First-principles data

Q: What does r2SCAN give for LaAg4Al2 (space group I4/mmm)?
A: The mass density is 7.690 g/cm3, the mean distance to the closest neighbouring atom is 2.788 Å, the lattice constant a is 7.027 Å, the c is 5.460 Å and the mean Ag-site bond distance (CN = 9) is 2.882 Å.

Task: estimate the MACE-MPA-0 (machine-learned potential) result for hexagonal Ni<sub>3</sub>Sn ([0001] axis strained uniaxially by -2%).
Answer: E(ε) − E(0) 3.487 meV/atom and uniaxial stress σ (positive in tension) -4.310 GPa

Q: What does r2SCAN give for Sr6Ca6SnSi5 (space group P-6) (+1.5% biaxial strain in the (0001) plane)?
A: The lattice constant a is 8.272 Å, the c is 9.678 Å, the mass density is 2.969 g/cm3, the mean distance to the closest neighbouring atom is 3.226 Å, the minimum first-shell coordination distance d<sub>min</sub> of Sn is 3.231 Å and the longest Sn bond length in the first coordination shell is 3.509 Å.

Task: estimate the r2SCAN result for Ni<sub>4</sub>Ag (space group No. 87).
Answer: E<sub>f</sub> 0.2 eV per atom